Computed values

crystal	space group	method	calculated bandgap [eV]
Cs3P7	P41, tetragonal	DFT-HSE06	3.12
LaYSeS2	Cmc21	r2SCAN+rVV10	1.00
HfLa2N2Te2	I4/mmm, tetragonal	DFT-HSE06	1.23
Bi2CsCuS4	Cmc21, orthorhombic	DFT-HSE06	1.27